First-principles data

We ran r2SCAN+rVV10 shifted to the HSE06 gap on Sr2BiAlTe5 [Cmc21] and found that its n∞ is 3.09, its ε∞ is 9.55, its refractive index n (λ = 589 nm) is 3.88, its birefringence in the long-wavelength limit is 0.084, its double refraction for 589 nm light is 0.303 and its direct absorption onset at α = 1 μm⁻¹ is 2.01 eV.

When UPbK₂O₆ [Fm-3m] is calculated with r2SCAN shifted to the HSE06 gap, the n∞ is 2.16, the ε∞ is 4.66, the refractive index n (λ = 589 nm) is 2.27, the Abbe's number is 12, the direct absorption onset at α = 1 μm⁻¹ is 3.19 eV and the theoretical E_onset − Eg is 0.07 eV.

We ran r2SCAN shifted to the HSE06 gap on CeLiNaS₃ [P2₁/m] and found that its n∞ is 2.43, its ε∞ is 5.89, its refractive index n (λ = 589 nm) is 2.81, its birefringence in the long-wavelength limit is 0.220, its double refraction for 589 nm light is 0.364 and its direct absorption onset at α = 1 μm⁻¹ is 2.32 eV.

When TcKCl₃ [C2/c] is calculated with r2SCAN+rVV10 shifted to the HSE06 gap, the n∞ is 1.98, the ε∞ is 3.91, the refractive index n (λ = 589 nm) is 2.04, the birefringence in the long-wavelength limit is 0.228, the double refraction for 589 nm light is 0.279 and the Abbe's number is 19.

We ran r2SCAN+rVV10 shifted to the HSE06 gap on SrK₆Cl₈ [Fm-3m] and found that its n∞ is 1.53, its ε∞ is 2.35, its refractive index n (λ = 589 nm) is 1.55, its Abbe's number is 50, its direct absorption onset at α = 1 μm⁻¹ is 6.70 eV and its theoretical E_onset − Eg is 0.01 eV.

When Mn₅CuO₁₂ [C2/m] is calculated with r2SCAN+U+rVV10 shifted to the HSE06 gap, the n∞ is 2.67, the ε∞ is 7.11, the refractive index n (λ = 589 nm) is 3.02, the birefringence in the long-wavelength limit is 0.626, the double refraction for 589 nm light is 0.839 and the direct absorption onset at α = 1 μm⁻¹ is 1.78 eV.

We ran r2SCAN shifted to the HSE06 gap on Ca4PdO6 [R-3c] and found that its n∞ is 2.12, its ε∞ is 4.51, its refractive index n (λ = 589 nm) is 2.21, its birefringence in the long-wavelength limit is 0.035, its double refraction for 589 nm light is 0.040 and its Abbe's number is 17.

When vanadia [Pbam] is calculated with r2SCAN shifted to the HSE06 gap, the n∞ is 2.31, the ε∞ is 5.32, the refractive index n (λ = 589 nm) is 2.47, the birefringence in the long-wavelength limit is 0.233, the double refraction for 589 nm light is 0.343 and the direct absorption onset at α = 1 μm⁻¹ is 3.13 eV. In the lab, V2O5 (Pmmn) shows a refractive index of 2.42 and an electronic permittivity of 4.

When PrKGeSe₄ [P2₁] is calculated with r2SCAN+rVV10 shifted to the HSE06 gap, the n∞ is 2.40, the ε∞ is 5.75, the refractive index n (λ = 589 nm) is 2.57, the birefringence in the long-wavelength limit is 0.115, the double refraction for 589 nm light is 0.163 and the direct absorption onset at α = 1 μm⁻¹ is 2.73 eV.

We ran r2SCAN+rVV10 shifted to the HSE06 gap on K4TlCl5 [I4/m] and found that its n∞ is 1.67, its ε∞ is 2.80, its refractive index n (λ = 589 nm) is 1.70, its birefringence in the long-wavelength limit is 0.022, its double refraction for 589 nm light is 0.029 and its Abbe's number is 30.

When Sm2Hf2O5S2 [I4/mmm] is calculated with r2SCAN shifted to the HSE06 gap, the n∞ is 2.19, the ε∞ is 4.79, the refractive index n (λ = 589 nm) is 2.26, the birefringence in the long-wavelength limit is 0.006, the double refraction for 589 nm light is 0.013 and the Abbe's number is 25.

When BaCa3Ge2 [Pmc21] is calculated with r2SCAN shifted to the HSE06 gap, the n∞ is 3.64, the ε∞ is 13.2, the refractive index n (λ = 589 nm) is 4.34, the birefringence in the long-wavelength limit is 0.045, the double refraction for 589 nm light is 0.855 and the direct absorption onset at α = 1 μm⁻¹ is 0.77 eV.

We ran r2SCAN+U shifted to the HSE06 gap on NiLi₃NaTeO₆ [C2] and found that its n∞ is 1.81, its ε∞ is 3.29, its refractive index n (λ = 589 nm) is 1.84, its birefringence in the long-wavelength limit is 0.024, its double refraction for 589 nm light is 0.027 and its Abbe's number is 41.

When C₃H₈S₂ [P2₁/c] is calculated with r2SCAN+rVV10 shifted to the HSE06 gap, the n∞ is 1.74, the ε∞ is 3.02, the refractive index n (λ = 589 nm) is 1.76, the birefringence in the long-wavelength limit is 0.082, the double refraction for 589 nm light is 0.091 and the Abbe's number is 40.

We ran r2SCAN+rVV10 shifted to the HSE06 gap on YKFr₂I₆ [Fm-3m] and found that its n∞ is 1.84, its ε∞ is 3.40, its refractive index n (λ = 589 nm) is 1.90, its Abbe's number is 21, its direct absorption onset at α = 1 μm⁻¹ is 4.52 eV and its theoretical E_onset − Eg is 0.21 eV.

When NiBiO₄ [I4₁md] is calculated with r2SCAN+U shifted to the HSE06 gap, the n∞ is 3.05, the ε∞ is 9.32, the refractive index n (λ = 589 nm) is 3.38, the birefringence in the long-wavelength limit is 0.174, the double refraction for 589 nm light is 1.481 and the direct absorption onset at α = 1 μm⁻¹ is 1.32 eV.

When MnTlLiBr₆ [P312] is calculated with r2SCAN+U+rVV10 shifted to the HSE06 gap, the n∞ is 2.40, the ε∞ is 5.76, the refractive index n (λ = 589 nm) is 2.43, the birefringence in the long-wavelength limit is 0.024, the double refraction for 589 nm light is 0.363 and the direct absorption onset at α = 1 μm⁻¹ is 1.32 eV.

When InLiAs₂O₇ [C2] is calculated with r2SCAN shifted to the HSE06 gap, the n∞ is 1.75, the ε∞ is 3.05, the refractive index n (λ = 589 nm) is 1.77, the birefringence in the long-wavelength limit is 0.028, the double refraction for 589 nm light is 0.028 and the Abbe's number is 46.

We ran r2SCAN shifted to the HSE06 gap on SnLi₄O₄ [Cmcm] and found that its n∞ is 1.74, its ε∞ is 3.03, its refractive index n (λ = 589 nm) is 1.77, its birefringence in the long-wavelength limit is 0.049, its double refraction for 589 nm light is 0.051 and its Abbe's number is 33.

We ran r2SCAN+U+rVV10 shifted to the HSE06 gap on TlMgMnCl6 [P-3] and found that its n∞ is 2.03, its ε∞ is 4.12, its refractive index n (λ = 589 nm) is 2.00, its birefringence in the long-wavelength limit is 0.069, its double refraction for 589 nm light is 0.832 and its direct absorption onset at α = 1 μm⁻¹ is 1.77 eV.

We ran r2SCAN shifted to the HSE06 gap on RuKAsO₆ [P312] and found that its n∞ is 2.43, its ε∞ is 5.91, its refractive index n (λ = 589 nm) is 2.51, its birefringence in the long-wavelength limit is 0.568, its double refraction for 589 nm light is 0.598 and its direct absorption onset at α = 1 μm⁻¹ is 1.62 eV.

When K2Y2HfSe6 [C2/m] is calculated with r2SCAN+rVV10 shifted to the HSE06 gap, the n∞ is 2.36, the ε∞ is 5.55, the refractive index n (λ = 589 nm) is 2.55, the birefringence in the long-wavelength limit is 0.198, the double refraction for 589 nm light is 0.295 and the direct absorption onset at α = 1 μm⁻¹ is 3.22 eV.

We ran r2SCAN+rVV10 shifted to the HSE06 gap on C₂H₂F₃KO₄S [P2₁/c] and found that its n∞ is 1.45, its ε∞ is 2.11, its refractive index n (λ = 589 nm) is 1.46, its birefringence in the long-wavelength limit is 0.024, its double refraction for 589 nm light is 0.025 and its Abbe's number is 92.

When Na2TiO2S [C2/c] is calculated with r2SCAN shifted to the HSE06 gap, the n∞ is 1.94, the ε∞ is 3.75, the refractive index n (λ = 589 nm) is 2.00, the birefringence in the long-wavelength limit is 0.188, the double refraction for 589 nm light is 0.232 and the Abbe's number is 19.